DFT results

1. Ti4N5 (Cmcm): PBEsol mean atomic volume 9.9 Å3/atom
2. Ba4SbI5 (Immm): HSEsol mean atomic volume 47.1 Å3/atom